Calculated properties

Calculations on hexagonal Ti<sub>3</sub>Al (0001) covered by cubic Pt (111) with r²SCAN+rVV10 yield a W<sub>sep</sub> of 6.51 J/m^2, a shortest distance across the interface of 2.61 Å and a ΔΦ (Pt relative to Ti<sub>3</sub>Al) of 1.38 eV.

With r²SCAN+rVV10, we obtain for tetragonal WO<sub>3</sub> (001) covered by hexagonal Hf (0001) (remark: this method failed a lab check: work of separation) a W<sub>sep</sub> of 3.32 J/m^2.

Calculations on orthorhombic Sr<sub>3</sub>SiO (010) on orthorhombic SrCaSn (100) with r²SCAN+rVV10 with HSE06 band edges yield a valence band offset ΔE<sub>v</sub> (positive if lower in SrCaSn) of 0.403 eV and a conduction band offset ΔE<sub>c</sub> (positive if lower in SrCaSn) of 0.468 eV.

With r²SCAN+rVV10, we obtain for rhombohedral LaAlO<sub>3</sub> (10-14) covered by tetragonal Si<sub>3</sub>Ge (112) [diamond structure (110)] a W<sub>sep</sub> of 2.00 J/m^2, a shortest distance across the interface of 1.75 Å and an interface dipole (ID) of 2.50 eV.

With r2SCAN meta-GGA, we obtain for AuZnAl intermetallic [F-43m] a D<sub>calc</sub> of 8.85 g/cc, an energy relative to competing phases of 36 meV per atom, a cohesion energy of 3.14 eV per atom and a total density of states (TDOS) at E<sub>F</sub> of 0.33 per eV per atom.

Calculations on Ti5Si3 on InGaP2(001) with r²SCAN with HSE06 band edges (remark: this method failed a lab check: a barrier's change between two contacts on one III–V crystal; this method failed a lab check: a barrier's change between two nitrides or other such compounds on Si or Ge) yield a Φ<sub>Bn</sub> of 0.840 eV and a Φ<sub>Bp</sub> of 0.894 eV.

Calculations on tetragonal MgGeAs<sub>2</sub> (110) covered by cubic YPt<sub>3</sub> (110) with r²SCAN+rVV10 yield a shortest distance across the interface of 2.35 Å and an interface dipole (ID) of 0.0909 eV.

Calculations on P21/c Co2Al9(101) on Fm-3m Cu(111), fit 2 with r²SCAN+rVV10 yield a W<sub>sep</sub> of 2.87 J/m^2, a shortest distance across the interface of 2.29 Å and a ΔΦ (Co<sub>2</sub>Al<sub>9</sub> relative to Cu) of -0.712 eV.